Computed values

Q: What does PBE give for ZrZnK2O4 (F-43m, no. 216)?
A: The lattice parameter a is 8.966 angstrom, the volumetric mass density is 2.753 g/cm^3 and the ⟨dNN⟩ is 2.381 angstrom.

Q: What does PBE+U give for VCu2LiF7 (C2/c, no. 15)?
A: The formation energy is -2.47 eV per atom.

Task: estimate the PBE result for BAlSb2 (R3m, no. 160).
Answer: elastic tensor component C44 36.31 GPa, Voigt-Reuss-Hill Poisson ratio ν_VRH 0.232, estimated Vickers hardness (empirical correlation) 6.094 GPa, polycrystalline P-wave velocity 4.886 km/s, polycrystalline transverse sound velocity 2.888 km/s and Debye temperature (elastic) 329.6 K

Q: What does r2SCAN give for rutile WO2 (P42/mnm)?
A: The formation energy is -2.01 eV per atom.
Experimentally, WO2 (P21/c) has a formation enthalpy of -134 kcal/mol.

Q: What does HSE03 give for AlInYN3 (P4mm, no. 99) (remark: doubtful: the step to a band edge, which was taken from another method's bands, may not hold here)?
A: The theoretical bandgap energy is 0.77 eV.

Task: estimate the rSCAN result for a sheet of HfSSe (+1.5% biaxial strain in its plane).
Answer: hole effective mass (harmonic mean over directions) 0.234 m0, E_strained − E_unstrained 4.948 meV atom⁻¹ and mean in-plane 2D stress (positive = tensile) 1.373 N/m

Q: What does PBEsol give for GeSiO4 (P63mc) (at 20 GPa)?
A: The lattice parameter a is 5.270 angstrom, the lattice parameter c is 8.593 angstrom, the volumetric mass density is 2.646 g/cm^3, the ⟨dNN⟩ is 1.576 angstrom, the shortest Ge nearest-neighbour distance is 1.668 angstrom and the maximum first-shell bond length around germanium is 1.668 angstrom.

Q: What does SCAN give for WS3 (P4/nmm) (at 4 GPa) (remark: doubtful: it includes the strain energy of another functional's geometry)?
A: The enthalpy relative to the P6/mmm phase is -8.80 meV atom⁻¹.

Task: estimate the rev-vdW-DF2 result for CaFeCO2 (P4/mmm).
Answer: magnetic moment per atom 0.30 μ_B/atom

Task: estimate the MACE-MPA-0 (machine-learned potential) result for TiHfO4 (I-4m2, no. 119).
Answer: cell volume per atom 13.0 A^3/atom

Q: What does HSE06@PBE give for a sheet of Bi2Se2Te?
A: The ionization energy is 6.15 eV.

Q: What does PBE give for TiN?
A: The electronic DOS in a window of about ±0.2 eV centered on the Fermi energy is 0.424 states/eV per atom, the Fermi velocity averaged over the Fermi surface is 7.006 10⁵ m/s, the G_VRH is 189.4 GPa, the VRH-averaged elastic modulus E is 463.4 GPa, the elastic tensor component C11 is 580.8 GPa and the elastic tensor component C12 is 128.0 GPa.
In experiments on it, the shear modulus is 173 GPa (Brillouin scattering), the Young's modulus is 450 GPa (298 K), the C11 is 625 GPa (cubic) and the C12 is 165 GPa (cubic).